Calculated properties

With GGA-PBEsol, we obtain for orthorhombic CsCoS2 [Immm] (-1.2% uniaxial strain along [001]) a lowest optical phonon at the zone centre (negative if imaginary) of 30.54 cm⁻¹.
Calculations on hexagonal CeIr [P63/mmc] with GGA-PBEsol yield a density of 12.31 g/cm³, a mean distance to the nearest neighbour of 2.832 Å, a lattice constant a of 4.287 Å, a lattice constant c of 5.631 Å and a mean distance from the Ce site to its 6 nearest neighbours of 2.848 Å.
With GGA-PBEsol, we obtain for cubic CaIn3 [Fm-3m] (remark: doubtful) a density of states within about 0.2 eV of the Fermi level of 0.553 states/eV per atom and a mean Fermi velocity of 8.983 10⁵ m/s.
Calculations on tetragonal ordered Cs0.5K0.5MgAs [P4mm] with HSE yield a calculated band gap of 1.7 eV.
With rSCAN, we obtain for CuNi4Al5 [P4/mmm] a volume of 12 Å³ per atom.
Calculations on tetragonal Na2NiBr5 [I4mm] with GGA-PBEsol (remark: doubtful: the gap is so narrow that the bands may be crossed or inverted) yield a calculated band gap of 0.1 eV.
Calculations on Zr2Ag3 [P4/nmm] (-1% biaxial strain in the (100) plane) with HSE yield a volume of 19 Å³ per atom.
With HSE, we obtain for monoclinic Be2Si2N3Sb [C2] a calculated band gap of 2.4 eV.
Calculations on Pt2Cu3 [R-3m] (+2.4% biaxial strain in the (0001) plane, other dimensions held) with SevenNet-l3i5 (machine-learned potential) (remark: without LO-TO splitting) yield a highest zone-center phonon of 231 cm⁻¹.
With r2SCAN+rVV10, we obtain for MnVSe4 [P2/m] a density of 5.616 g/cm³, a mean distance to the nearest neighbour of 2.483 Å, a mean distance from Mn to its 6 nearest neighbours of 2.480 Å and a mean distance from V to its 6 nearest neighbours of 2.502 Å.
Calculations on orthorhombic Hf4CN [Cmmm] with r²SCAN yield a lowest optical phonon at the zone centre (negative if imaginary) of 47.12 cm⁻¹.
With r²SCAN, we obtain for Ti2CSi MAX phase (+1.5% biaxial strain in the (0001) plane) a volume of 13 Å³ per atom.
Calculations on rhombohedral ZnMn2SnO6 [R3] with HSE yield a magnetic moment of 0.8 μB per atom.
Calculations on tetragonal La4CuZn [P4/mmm] with PET-OMAD-S (machine-learned potential) (remark: doubtful: it relaxed to a cell whose proportions differ from the given one's by over 8%) yield a volume of 27 Å³ per atom.
With HSE, we obtain for rhombohedral ordered Cs1.5Li1.5P [R-3m] a calculated band gap of 2.0 eV.
Calculations on cubic TiPdZnAl [F-43m] with OFR2 yield a calculated band gap of 0.0 eV.